Simulation summary

all-amorphous Al₂O₃-on-In₃GaZn₂O₈ stack, O atom (bonded to 1 H at 0.98 Å, 1 Zn at 2.13 Å and 2 In at 2.20 to 2.32 Å; bonded to the added H; 7.3 Å into the amorphous In3GaZn2O8 from the interface) at an O vacancy with added 2 H (charge +4; 5.7 Å into the amorphous In3GaZn2O8 from the interface) in a stack by HSE06 ΔSCF (remark: atoms' shifts narrowly missed their lab check; one small model of the interface; includes a wider rearrangement of the stack; the passivant doesn't stay bonded at the defect; the defect has rebonded away from its first site) => ΔEB(O 1s) relative to the same atom in the defect-free system 3.21 eV
rocksalt MgO, complex of a fluorine-for-oxygen substitution and a vacancy on the magnesium sublattice, charge -1, atom: O with 5 Mg at 1.98 to 2.05 Å, 2.2 Å from the defect by PBEsol ΔSCF on r2SCAN geometries (remark: such values missed their lab check) => O 1s core-level shift relative to the perfect crystal -1.11 eV
all-amorphous HfO₂-on-In₃GaZn₂O₈ stack, O atom (bonded to 3 Hf at 2.12 to 2.34 Å; 3.5 Å from the defect's centre; 2.1 Å into the amorphous HfO2 from the interface) at an O vacancy (charge +2; 4.4 Å into the amorphous HfO2 from the interface) in a stack by HSE06 ΔSCF (remark: atoms' shifts narrowly missed their lab check; one small model of the interface; includes a wider rearrangement of the stack; atoms move off their sites; the defect has rebonded away from its first site; includes this model's interface dipole) => oxygen 1s binding energy minus its average over the interior of the amorphous In₃GaZn₂O₈ lacking the defect 0.17 eV
HfZrO₄ [Pc], complex of a gallium-for-hafnium substitution and a silicon-for-hafnium substitution, polar orthorhombic phase, Hf and Zr in alternate (001) planes, charge -1, atom: O with 1 Si at 1.66 Å, 1 Ga at 1.93 Å and 1 Zr at 2.23 Å, 1.7 Å from the defect by HSE06 ΔSCF on r2SCAN geometries (remark: such values missed their lab check) => O 1s core-level shift relative to the same site in the perfect crystal 0.92 eV, ΔEB(O 1s) relative to the perfect-crystal O site average 0.67 eV
a-InGaZnO (In:Ga:Zn = 3:2:1), O atom (of those within 4 Å) whose 1s level changes most at an O vacancy (charge 0) by LAK ΔSCF on r2SCAN geometries (remark: not checked against measurements; a learned potential made the glass; some sites may ionize in a larger cell; some sites aren't minima in HSE06) => O 1s BE shift vs. the defect-free film's O mean (average of 8 sites) -0.19 eV, minimum ΔEB(O 1s) over 8 sites, referenced to the mean for O in the defect-free film -1.25 eV, ΔBE(O 1s) relative to the O mean in the defect-free film (max of 8 sites) 0.80 eV, 1σ spread of the O 1s core-level binding-energy shift over 8 sites 0.62 eV
gallium zinc oxide (amorphous, 5 Ga per 1 Zn), O atom (neighbours Ga at 1.85 Å (which has 4 O), Ga at 1.92 Å (4 O), Ga at 1.99 Å (4 O); 2.22 Å from the defect) at an O vacancy (charge +2; the missing O was bonded to 4 Ga; nearest metals Ga at 1.9 Å, Ga at 2.1 Å, Ga at 2.2 Å, Ga at 2.4 Å and Ga at 3.6 Å) by r2SCAN ΔSCF (remark: not checked against measurements; a learned potential made the glass; without the cell's charged background, about 0.2 eV higher per unit of positive charge) => ΔEB(O 1s) with respect to the pristine-film O average 0.95 eV
rutile SnO₂, complex of a tantalum-for-tin substitution and a vacancy on the tin sublattice, charge -3, atom: O with 1 Ta at 1.83 Å and 1 Sn at 1.99 Å, 1.8 Å from the defect by PBEsol ΔSCF on r2SCAN geometries (remark: such values missed their lab check) => O 1s core-level shift relative to the perfect crystal -1.47 eV
a-InGaZnO (In:Ga:Zn = 3:1:1), O atom (of a hydroxyl; neighbours In at 2.28 Å (which has 6 O), In at 2.30 Å (6 O), In at 2.31 Å (6 O); H at 0.977 Å; 0.98 Å from the defect) at interstitial H (charge +1; as a hydroxyl; nearest metals In at 2.6 Å, Zn at 2.7 Å, In at 2.7 Å, Ga at 2.7 Å and In at 2.8 Å) by LAK ΔSCF on r2SCAN geometries (remark: a learned potential made the glass; without the cell's charged background, about 0.2 eV higher per unit of positive charge) => ΔEB(O 1s) with respect to the pristine-film O average 2.17 eV
bare W(110) surface, O atom (bonded to C; one of 3 alike) of intact adsorbed Mo(CO)6, surface concentration Γ = 0.88 nm⁻² by PBEsol ΔSCF on r2SCAN+rVV10 geometries (remark: not checked against measurements; at best metastable, as a reacted form is lower; a charge-transfer final state, so the main line may lie higher) => core-level shift (CLS) of O 1s, after addition of the surface's pre-adsorption work function, with respect to O bound to C in the free hexacarbonylmolybdenum(0) molecule -2.06 eV
SiO₂/4H-SiC (polar faces), O atom (bonded to 2 Si at 1.62 to 1.63 Å with an angle of 147°; 3.2 Å from the defect's centre; 3.8 Å into the amorphous SiO2 from the interface at the Si face (0001) of 4H-SiC) at a Si dangling bond (backed by three O) (charge 0; spin moment 1 μB; 4.6 Å into the amorphous SiO2 from the interface at the Si face (0001) of 4H-SiC) in a stack by HSE06 ΔSCF (remark: atoms' shifts narrowly missed their lab check; one small model of the interface; the mean of any spin-split line) => ΔEB(O 1s) relative to the same atom in the defect-free system -0.01 eV
all-amorphous HfO₂-on-InGaZn₄O₇ stack, O atom (bonded to 3 Zn at 1.96 to 2.09 Å and 1 Hf at 2.21 Å; 1.5 Å into the amorphous InGaZn4O7 from the interface) in a stack by r2SCAN ΔSCF on HSE06 geometries (remark: atoms' shifts narrowly missed their lab check; one small model of the interface) => O 1s chemical shift from the average binding energy in the bulk-like region of the amorphous InGaZn₄O₇ -0.63 eV
indium gallium oxide (amorphous, 1 In per 1 Ga), O atom (neighbours Ga at 1.99 Å (which has 4 O), In at 2.06 Å (5 O), In at 2.18 Å (6 O), In at 2.22 Å (7 O); 2.48 Å from the defect) at interstitial H (charge -1; as H on metal; nearest metals Ga at 1.7 Å, In at 2.0 Å, In at 2.7 Å, Ga at 3.0 Å and In at 3.6 Å) by LAK ΔSCF on r2SCAN geometries (remark: not checked against measurements; a learned potential made the glass; usually not the lowest form at this charge; without the cell's charged background, about 0.2 eV higher per unit of positive charge) => ΔEB(O 1s) with respect to the pristine-film O average -0.30 eV
film of HfO₂ on SiO₂-covered Si(001), O atom (bonded to 2 Si at 1.61 to 1.70 Å with an angle of 160°; 1.7 Å from the defect's centre; at the Si/SiO2 interface at the channel's lower face) at a Si dangling bond (backed by two Si and one O) (charge -1; 0.1 Å into the Si from the Si/SiO2 interface at the channel's lower face) in a stack by r2SCAN ΔSCF on HSE06 geometries (remark: atoms' shifts narrowly missed their lab check; one small model of the interface) => shift in the oxygen 1s binding energy from its average in the interior of the amorphous SiO₂ on the channel's upper face in the structure without the defect -2.21 eV
amorphous In-Ga-Zn oxide (In:Ga:Zn = 2:1:2), O atom (neighbours Ga at 1.83 Å (which has 4 O), Zn at 1.93 Å (3 O), In at 2.16 Å (6 O); 3.09 Å from the defect) at an O vacancy holding one H (charge -1; as H on metal; the missing O was bonded to 2 In, 1 Ga and 1 Zn; nearest metals Zn at 1.9 Å, In at 2.0 Å, In at 2.5 Å, Ga at 2.6 Å and Zn at 3.2 Å) by r2SCAN ΔSCF (remark: not checked against measurements; a learned potential made the glass; metals trap two of the electrons, and in HSE06 such forms are almost never as stable as charge +1; without the cell's charged background, about 0.2 eV higher per unit of positive charge) => ΔEB(O 1s) with respect to the pristine-film O average 0.05 eV
Si₂N₂O [Cmc2₁], boron-for-silicon substitution, charge -1, atom: O with 1 B at 1.48 Å and 1 Si at 1.60 Å, 1.5 Å from the defect by PBEsol ΔSCF on r2SCAN geometries (remark: such values missed their lab check) => O 1s core-level shift relative to the perfect crystal -1.47 eV
InGaZnO4 [P2/m], Ag on Ga's site, Ga and Zn ordered in rows, charge 0, atom: O with 1 Ga at 1.95 Å, 1 Ag at 2.02 Å and 2 Zn at 2.06 Å, 2.0 Å from the defect by HSE06 ΔSCF on r2SCAN geometries (remark: such values missed their lab check) => O 1s core-level shift relative to the same site in the perfect crystal 0.50 eV, ΔEB(O 1s) relative to the perfect-crystal O site average 0.57 eV